When Au4Sc5Zr (space group P4/mmm) is calculated with r2SCAN+D3(BJ), the density of states within about 0.4 eV of the Fermi level is 0.838 states/eV per atom.
We ran DFT-LDA on a neutral Au-on-Ca antisite (next to 4 Au, 8 Ca and 1 Sr) in SrCa2Au (space group P4mm) (32-atom cell) and found that its density of states within about 0.4 eV of the Fermi level is 0.839 states/eV per atom.
We ran HISS on a neutral Mn-on-Ag antisite in MnAgAl2 (space group P4/mmm) (32-atom cell) and found that its density of states within about 0.4 eV of the Fermi level is 0.248 states/eV per atom, its spin polarisation near the Fermi level is -8.64 %, its net spin moment of the cell is 31.1 μB and its largest spin moment on one atom is 4.335 μB.
When Ag substituting for Pt in VPt3 (space group P63/mmc) (1 in 18) is calculated with DFT (r2SCAN), the density of states within about 0.4 eV of the Fermi level is 0.844 states/eV per atom, the spin polarisation near the Fermi level is 46.42 %, the net spin moment of the cell is 7.309 μB and the largest spin moment on one atom is 1.327 μB.
We ran MGGAC on the point defect V_Hf^{×} in Co5Hf (space group F-43m) (supercell size: 24 atoms) and found that its density of states within about 0.4 eV of the Fermi level is 0.912 states/eV per atom, its spin polarisation near the Fermi level is -58.43 %, its net spin moment of the cell is 33.4 μB and its largest spin moment on one atom is 2.050 μB.
We ran DFT (PBEsol) on the point defect Fe_Ni (site 1 of 2) in Cu4Ni2Pt (space group R3m) (12.5% Fe doping) and found that its density of states within about 0.4 eV of the Fermi level is 0.731 states/eV per atom and its largest spin moment on one atom is 2.905 μB.
We ran HSEsol on GaNiRu3Y4 (space group Cm) and found that its density of states within about 0.4 eV of the Fermi level is 0.494 states/eV per atom.
When Ag6Zn6Sn (space group C2/m) is calculated with hybrid DFT (HSE06), the density of states within about 0.4 eV of the Fermi level is 0.229 states/eV per atom.
We ran DFT (PBEsol) on Mg7Sc (space group Fm-3m) and found that its density of states within about 0.4 eV of the Fermi level is 0.740 states/eV per atom.
We ran hybrid DFT (HSE06) on the point defect Zr_La in CuGe2La2Ni (space group P-6m2) (1 out of 8) and found that its density of states within about 0.4 eV of the Fermi level is 0.431 states/eV per atom.
We ran DFT-LDA on the point defect C_i^{×} in SnTi8 (space group I4/mmm) (supercell size: 27 atoms) and found that its density of states within about 0.4 eV of the Fermi level is 1.252 states/eV per atom.
We ran hybrid DFT (HSE06) on SrAg2BiF8 (space group P-1) and found that its density of states within about 0.4 eV of the Fermi level is 0.387 states/eV per atom.
We ran DFT (PBEsol) on La11Sn12Zn12Zr (space group P-31m) and found that its density of states within about 0.4 eV of the Fermi level is 0.333 states/eV per atom.
When Ge2NiZr2 (space group C2/m) is calculated with DFT (PBEsol), the density of states within about 0.4 eV of the Fermi level is 0.522 states/eV per atom.
When In5Ti2 (space group P4/mbm) is calculated with BLYP, the density of states within about 0.4 eV of the Fermi level is 0.768 states/eV per atom.
When C2ErNi (space group Amm2) is calculated with DFT (PBEsol), the density of states within about 0.4 eV of the Fermi level is 1.268 states/eV per atom, the spin polarisation near the Fermi level is -81.38 % and the largest spin moment on one atom is 2.574 μB.